Task: estimate the DFT-PBEsol result for Rb2PdCdHgCl8 (Cm).
Answer: mean electronic relative permittivity 3.550 and long-wavelength refractive index (mean over directions) 1.884